Calculated properties

## Cu<sub>2</sub>ZnSiSe<sub>4</sub> (copper zinc silicon selenide) [Pmn2<sub>1</sub>]
r²SCAN results
wavenumber of the highest-lying longitudinal polar phonon: 425 cm^-1

## KCaBe<sub>2</sub>(BO<sub>3</sub>)<sub>2</sub>F [P-31c]
r²SCAN results
wavenumber of the highest-lying longitudinal polar phonon: 1402 cm^-1

## Na<sub>2</sub>MoO<sub>2</sub>F<sub>4</sub> [P2<sub>1</sub>/c]
r²SCAN results
wavenumber of the highest-lying longitudinal polar phonon: 1024 cm^-1

## Sr<sub>6</sub>(BP<sub>4</sub>O<sub>16</sub>)(PO<sub>4</sub>) [I-4c2]
r²SCAN results
wavenumber of the highest-lying longitudinal polar phonon: 1219 cm^-1

## Ba<sub>2</sub>GeO<sub>2</sub>S<sub>2</sub> [P2<sub>1</sub>/m]
r²SCAN results
wavenumber of the highest-lying longitudinal polar phonon: 715 cm^-1

## DyAgTe<sub>2</sub> [P-42<sub>1</sub>m]
r2SCAN and r2SCAN+rVV10 results
wavenumber of the highest-lying longitudinal polar phonon: 171 cm^-1

## Mn<sub>2</sub>Ga<sub>2</sub>S<sub>5</sub> [P-3m1]
r2SCAN+rVV10 and PBEsol+U results
wavenumber of the highest-lying longitudinal polar phonon: 448 cm^-1

## AgBO<sub>2</sub> (silver metaborate) [C2/c]
r2SCAN and r2SCAN+rVV10 results
wavenumber of the highest-lying longitudinal polar phonon: 1157 cm^-1

## orthorhombic ZnB4O7 (zinc tetraborate) [Cmcm]
r²SCAN results
wavenumber of the highest-lying longitudinal polar phonon: 1355 cm^-1

## Y<sub>5</sub>Co<sub>2</sub>O<sub>12</sub> [P1]
r2SCAN+U and HSE06 results
wavenumber of the highest-lying longitudinal polar phonon: 721 cm^-1

## DyCuS<sub>2</sub> [Pnma]
r²SCAN results
wavenumber of the highest-lying longitudinal polar phonon: 369 cm^-1

## Mg(NO<sub>3</sub>)<sub>2</sub> (magnesium nitrate) [Pa-3]
r²SCAN results
wavenumber of the highest-lying longitudinal polar phonon: 1511 cm^-1